DFT results

Pd7Pt2 (space group P-62m) by EAM (force field) -> shear modulus (Hill average) 38.68 GPa, Young's modulus (Hill average) 108.0 GPa, elastic constant C11 235.3 GPa, elastic constant C12 145.5 GPa, elastic constant C13 127.6 GPa, elastic constant C33 298.6 GPa
Se8Ta3W, neutral Se vacancy (VSe) (site 3 of 4) in a sheet, simulation box of 36 atoms by GGA-PBEsol -> density of states within about 0.4 eV of the Fermi level 0.499 states/eV per atom
InPd12Zr3 (space group P4/mmm), substitutional Cd on the Pd site (CdPd) (site 3 of 5), substituted fraction x = 1/24 by vdW-DF2 (remark: doubtful: the average over energy may be far from the value at the Fermi level itself, and can even change the other way) -> density of states within about 0.4 eV of the Fermi level 0.455 states/eV per atom
Co4Hf3Si4 (space group Immm) by r2SCAN meta-GGA -> lattice constant a 3.738 Å, lattice constant b 6.412 Å, lattice constant c 12.52 Å
Rb2SbF5 (space group Cmcm) by r2SCAN meta-GGA -> volume 18.6 Å³ per atom
GaLiSe4Zn2 (space group I-42m), neutral antisite Ga on the Li sublattice (GaLi), simulation box of 40 atoms by r2SCAN meta-GGA -> mean outward shift of the defect site's first shell of neighbours 0.263 Å, largest shift of a host atom 0.264 Å
HfIr9Sc2 (space group P4/mmm), neutral B interstitial defect (B(i)), vs. pure elements, 24 atoms/cell by r2SCAN+D3(BJ) -> formation energy -1.66 eV
CdGa2O6Si (space group P-3m1) by N12-SX -> computed widest gap near the Fermi level 2.346 eV, computed gap between filled and empty levels 2.346 eV